{"compound": "monoclinic Ti3Se4 (titanium selenide)", "space_group": "C2/m, monoclinic", "system": "+1.2% shear strain between [010] and [001]", "method": "DFT-r2SCAN", "remark": "doubtful", "largest local spin magnetic moment μ_spin [μ_B]": 0.585}